According to r2SCAN meta-GGA, Ca1 Cr2 O8 Pb1 in P-3m1 has a convex hull distance ΔE_hull of 55 meV atom⁻¹, a cohesion energy of 4.98 eV per atom, a theoretical density of 4.04 g/cm³ and a formation energy per atom including spin-orbit coupling of -2.061 eV per atom. At the r2SCAN meta-GGA level, Ba1 Mg3 N4 Ti1 in Cm shows an energy separation between the two highest valence bands of 0.10 eV. At the r2SCAN+rVV10 level, C8H14Cl2N10 in P-1 shows an effective hole mass 10° away from the [111] direction of 1.4 m_0, a hole effective mass at 7° from the a axis of 5.6 m_0 and an effective hole mass 15° away from the [01−1] direction of 32 m_0. At the r2SCAN meta-GGA level, B2 O5 Sr2 in P-1 shows a C24 of 1.0 GPa, a C25 of 3.0 GPa, a C26 of -33.4 GPa, a C34 of 16.0 GPa, a C35 of 15.3 GPa and a C36 of -5.4 GPa. According to r2SCAN meta-GGA, Au1 In2 Pd1 in P-3m1 has an In NQCC (absolute value) of 182 MHz and a highest In NQR frequency of 30.3 MHz. At the r2SCAN meta-GGA level, Ac1 As1 N1 Rh1 in P4/nmm shows a size of the spin moment per rhodium atom with spin-orbit interaction included of 0.24 μ_B and a net spin magnetic moment including spin–orbit interaction of 0.32 μB per formula unit. At the r2SCAN meta-GGA level, Ge1 La2 Pd2 in Immm shows a free-carrier plasma frequency of 2.47 eV, a root-mean-square Fermi velocity of 4.53 ×10⁵ m/s, a ρλ of 38.5 ×10⁻¹⁶ Ω m², an ωp,min of 2.19 eV, a maximum plasma frequency of 2.82 eV and a ρλ along the most favorable axis of 31.9 ×10⁻¹⁶ Ω m². According to r2SCAN meta-GGA, Ti6Sb2N in P-3m1 has a Sb NQCC (absolute value) of 7.99 MHz, a highest Sb NQR frequency of 2.40 MHz, an electric field gradient Vzz at N of -0.80 ×10²¹ V/m², a (Vxx − Vyy)/Vzz at the N site of 0.00, a N NQCC (absolute value) of 0.393 MHz and a highest N NQR frequency of 0.295 MHz. At the r2SCAN+U+rVV10 level, Co1 I6 V1 in C2/m shows a DOS(EF) (with SOC) of 0.69 per eV per atom. According to r2SCAN meta-GGA, O3 Ra1 Si1 in P212121 has an energy separation between the two highest valence bands of 0.00 eV. At the r2SCAN meta-GGA level, Ca3 Sc1 Se4 in P4/mmm shows a DOS at EF of 0.28 per eV per atom. According to r2SCAN meta-GGA, PbTcO3 in Fd-3m has a C11 of 246 GPa, a C12 of 121 GPa and a C44 of 89.0 GPa.